DFT results

r2SCAN+rVV10 predicts that Ba2NiP2 [C2/m] has a mean Bader charge (Ba) of 1.24 e, a mean Bader charge (Ni) of -0.15 e and a mean Bader charge (P) of -1.17 e.
r²SCAN gives Tm2Si2O7 [P-1] an elastic constant (C24) of -6.4 GPa, an elastic constant (C25) of 9.4 GPa, an elastic constant (C26) of 4.3 GPa, an elastic constant (C34) of -12.5 GPa, an elastic constant (C35) of 16.3 GPa and an elastic constant (C36) of 2.8 GPa.
r2SCAN shifted to the HSE06 gap gives N3Rb3Tc [P21/c] a calculated onset above band gap of 0.22 eV, an onset of direct absorption at 10 per μm of 2.92 eV, a direct absorption at 589 nm of 0.00 per μm and an efficiency of an ideal solar cell 0.5 μm thick by direct absorption of 11.4 %.
r²SCAN predicts that AgF6GaPd [P42nm] has an electron mass (along c) of 32 m_e.
r²SCAN gives Co2Fe4SiSn [P-4m2] a mean Bader basin volume (Fe) of 11.2 Å³, a mean Bader basin volume (Co) of 11.8 Å³, a mean Bader basin volume (Sn) of 15.9 Å³ and a mean Bader basin volume (Si) of 12.5 Å³.
r²SCAN predicts that Na3Tm2ScS6 [C2/m] has a formation energy of -2.11 eV per atom.
r²SCAN predicts that CrV [Pm-3m] has a nearest neighbours (V–Cr) of 2.55 Å.
r²SCAN gives TaO (tantalum monoxide) [Pm-3m] a states at the Fermi level of 0.27 per eV per atom.
r2SCAN+rVV10 predicts that GaNa2PaS5 [Cmc21] has a volume of 23.6 Å³ per atom.
r²SCAN predicts that AsCuSiTi [P4/nmm] has a resistivity times mean free path along worst axis of 44.0 ×10⁻¹⁶ Ω m².
r²SCAN gives Hf8C3N2 [C2/m] a plasma frequency of 2.96 eV, a rms Fermi velocity of 3.64 ×10⁵ m/s, a resistivity times mean free path of 21.6 ×10⁻¹⁶ Ω m², a lowest plasma frequency of 2.55 eV, a highest plasma frequency of 3.39 eV and a resistivity times mean free path along best axis of 17.2 ×10⁻¹⁶ Ω m².
r²SCAN predicts that Ho3Rh3Ga8 [Immm] has a plasma frequency of 3.12 eV, a rms Fermi velocity of 3.52 ×10⁵ m/s, a resistivity times mean free path of 20.1 ×10⁻¹⁶ Ω m², a lowest plasma frequency of 2.31 eV, a highest plasma frequency of 3.56 eV and a resistivity times mean free path along best axis of 16.3 ×10⁻¹⁶ Ω m².
r2SCAN+rVV10 shifted to the HSE06 gap gives C15H11CrNO3 [P-1] a refractive index at 589 nm (at 32° from c) of 1.88, a refractive index at 589 nm (at 43° from b) of 2.01 and a refractive index at 589 nm (at 39° from a) of 2.12.
r2SCAN+U gives Cs2F12KV3 [P-1] a bulk modulus of 32 GPa.
r2SCAN+U predicts that Rb4Fe2O5 [C2/c] has an electron effective mass of 0.81 electron masses.
r²SCAN predicts that CaGe2Mn [P21/m] has a largest spin moment within a sphere of 3.46 μB.
r2SCAN+rVV10 predicts that BiSb2SeY4 [P2/m] has a unscreened plasma energy of free electrons of 3.54 eV, a lowest plasmon of 0.93 eV, a width of clear window above plasmon of 0.00 eV, a sunlight absorbed by an opaque piece of 63 %, a daylight through a 10 nm film of 39 % and a width of hyperbolic range of 0.00 eV.
r2SCAN+rVV10 gives CsRb3Te2 [P-4m2] a hole mass (in the ab plane) of 5.7 m_e and a hole mass (along c) of 2.5 m_e.
r²SCAN predicts that Ni8RuS8 [Fm-3m] has a log moment slope with log volume of 1.00 and a hydrostatic bulk modulus of 138 GPa.
r²SCAN predicts that Bi2NpO6 [Pnnm] has a nearest neighbours (Np–O) of 1.85 Å and a nearest neighbours (Bi–O) of 2.16 Å.
r²SCAN predicts that AlFO4Se [C2/c] has a r2SCAN gap without the coupling of 4.43 eV.
r²SCAN predicts that HfNb3Fe8 [P3m1] has a states at Fermi level with spin-orbit coupling of 0.81 per eV per atom and a cohesive energy with spin-orbit coupling of 5.24 eV/atom.
r2SCAN+U gives MgMn6O12 [Cc] a magnetic moment of 0.00 μB per atom.
r²SCAN predicts that Cu3K3S7Th2 [Cmcm] has a band centre from the valence band top (filled shells, Th 5f) of -1.99 eV, an electrons per atom (filled shells, S 3p) of 4.8 and a band centre from the valence band top (filled shells, S 3p) of -3.06 eV.